First-principles data

r2SCAN+rVV10 run on tetragonal BiSnIn₂ (P4mm, #99) finished: DOS at the Fermi level = 0.51 per eV per atom
r²SCAN run on tetragonal In₂Cu₂PtPdTi₂ (P-4m2, #115) finished: DOS at the Fermi level = 0.47 per eV per atom
r²SCAN run on monoclinic NiCoGd₃ (C2/m, #12) finished: DOS at the Fermi level = 0.79 per eV per atom
r²SCAN run on tetragonal Zn₃Pt₄Sr₂Si (P-4m2, #115) finished: DOS at the Fermi level = 0.44 per eV per atom
r2SCAN+U run on triclinic In₃Mn₅O₁₂ (P1, #1) finished: DOS at the Fermi level = 0.13 per eV per atom
r²SCAN run on triclinic CaAs₂P (P-1, #2) finished: DOS at the Fermi level = 0.007 per eV per atom
r²SCAN run on trigonal Sn₆Ti₁₀Sb (P-31m, #162) finished: DOS at the Fermi level = 0.56 per eV per atom
r²SCAN run on tetragonal Ni₁₂MnSi₃ (P4/mmm, #123) finished: DOS at the Fermi level = 0.61 per eV per atom